At the DFT (LDA) level, tetragonal Ca2IrH5 (#107) shows a mean electron mass of 0.63 electron masses.
According to PET-OMat-S+D3(BJ) (machine-learned potential), monoclinic ordered Cs0.5Rb0.5Br2 (#12) has a volume of 44 Å³ per atom.
At the DFT-HSE06 level, trigonal MgLaNi2Ga2 (#164) shows a theoretical band gap of 0.0 eV.
According to PET-MAD-S 1.6+D3(BJ) (machine-learned potential), NaIrS2 (R-3m) (remark: without LO-TO splitting) has a top optical phonon of 333 cm⁻¹.
At the AM05 level, monoclinic LuSbO4 (#13) shows a mean electron mass of 0.35 electron masses.
According to DFT-HSE06, tetragonal CaAu4ZnIn (#119) has an energy of formation of -0.5 eV per atom.
According to DFT-PBEsol, cubic NbW2 (#227) has a volume of 17 Å³ per atom.
At the DFT (LDA) level, tetragonal SrCuAsF (#129) (+2.25% [100]/[001] shear strain) shows a density of states within about 0.2 eV of the Fermi level of 0.379 states/eV per atom.
According to DFT-HSE06, orthorhombic V3Ru (#71) has a lowest optical phonon at the zone centre (negative if imaginary) of 196.0 cm⁻¹.
According to DFT (LDA), tetragonal Ti2As (#129) has an energy of formation of -1.0 eV per atom.
According to GFN1-xTB (tight binding), orthorhombic ordered AlP0.6As0.4 (#44) (remark: without LO-TO splitting) has a top optical phonon of 415 cm⁻¹.
At the DFT-HSE06 level, orthorhombic ordered Sn0.5Ge0.5O2 (#47) (uniaxial strain ∥ [100]: +3%) (remark: without LO-TO splitting) shows a top optical phonon of 870 cm⁻¹.
According to DFT-r2SCAN, rhombohedral Zr2CO (#166) (uniaxial strain ∥ [0001]: -1%) has a resistivity times mean free path, ρλ (in the basal plane) of 9.550 10⁻¹⁶ Ω m², a resistivity times mean free path, ρλ (along c) of 29.10 10⁻¹⁶ Ω m², an energy relative to the unstrained cell of 1.046 meV/atom and a uniaxial stress, positive in tension of -2.670 GPa.
According to SevenNet-l3i5 (machine-learned potential), BaMg2O3 (P-3m1) has a shear modulus (Hill average) of 44.43 GPa, a Young's modulus (Hill average) of 115.3 GPa, an elastic constant C11 of 149.4 GPa, an elastic constant C12 of 82.90 GPa, an elastic constant C13 of 42.19 GPa and an elastic constant C33 of 223.1 GPa.
According to MGGAC, trigonal ReNiPdSe6 (#149) (with the lattice vectors of MnNiPdSe6) has a density of states within about 0.2 eV of the Fermi level of 0.808 states/eV per atom.
At the DFT-r2SCAN level, monoclinic Sn7C (#6) (+1.8% [001]/[010] shear strain) shows a lowest optical phonon at the zone centre (negative if imaginary) of 27.14 cm⁻¹.
At the DFT-r2SCAN level, trigonal Cd3Zn3S5Se (#156) (remark: without LO-TO splitting) shows a top optical phonon of 336 cm⁻¹.
At the DFT-HSE06 level, orthorhombic Zn3Se2O (#36) shows a hole mass (harmonic mean over directions) of 0.806 m_e.
At the BEEF-vdW level, trigonal MoVS2Se2 (#156) (P = 2 GPa) shows a volume of 19 Å³ per atom.
At the DFT-PBEsol level, orthorhombic HfSiGe2O8 (#35) shows a mean electron mass of 0.34 electron masses.
At the DFT-PBEsol level, trigonal CaAl2C2 (#164) shows an energy of formation of -0.2 eV per atom.
At the r2SCAN+rVV10 level, LuNi2P2 (P-3m1) shows a density of states within about 0.2 eV of the Fermi level of 0.740 states/eV per atom.
According to rSCAN, trigonal Al2BPAs2 (#156) has a theoretical band gap of 0.6 eV.
According to HSE06+D3(BJ), trigonal TiZr2S3Se3 (#156) has a theoretical band gap of 1.0 eV.
At the DFT-r2SCAN level, ZrTi3N2 (Imma) (at 2 GPa) (remark: without LO-TO splitting) shows a top optical phonon of 634 cm⁻¹.
According to DFT-PBEsol, cubic LiScPtSi (#216) has an elastic constant C44 of 97.57 GPa, a Poisson's ratio (Hill average) of 0.279, a longitudinal speed of sound in a polycrystal of 5.370 km/s, a transverse speed of sound in a polycrystal of 2.973 km/s and an elastic Debye temperature of 404.9 K.
According to DFT-PBEsol, tetragonal HfGeS (#129) (remark: doubtful) has a density of states within about 0.4 eV of the Fermi level of 0.125 states/eV per atom.
At the HSE12s level, tetragonal Li3SbTe4 (#121) shows a volume of 32 Å³ per atom.
At the DFT (LDA) level, O1-NiO2 (P-3m1) shows a volume of 9 Å³ per atom.
At the MACE-MPA-0 (machine-learned potential) level, triclinic ordered LiSn0.5Ge0.5As (#1) shows a bulk modulus of 28 GPa.
According to DFT-PBEsol, TiTaMo2O6 (R3) has an energy of formation of -2.1 eV per atom.
According to DFT-r2SCAN, cubic LiAg2Si (#225) has a density of 6.874 g/cm³, a mean distance to the nearest neighbour of 2.700 Å, a lattice constant a of 6.234 Å and a mean distance from the Ag site to its 8 nearest neighbours of 2.700 Å.